Calculated properties

Crystal & System & Method & Remark & Cu–H bond length [Å] & Shortest Cu-Cu bond distance [Å] & Longest Cu–Cu bond length [Å] \\
\hline
clean Cu(111) & surface Cu atom (bonded to H and 9 Cu; level with the adsorbate-free surface's top heavy atom; one of 3 alike) beside reacted SiH3(NiPr2) (split into C6H16NSi (on Cu) and H (on Cu)), coverage 1.14 per nm² & r2SCAN+rVV10 & other products may be lower & 1.76 & 2.50 & 2.54 \\